Calculated properties

1. tetragonal ordered Mg₀.₅Zn₀.₅Y₂ScN in #139: DFT-r2SCAN (remark: doubtful: the cell and its end members may not have kept one structure) mixing energy relative to MgY₂ScN and ZnY₂ScN in the P4/mmm structure 9.474 meV/atom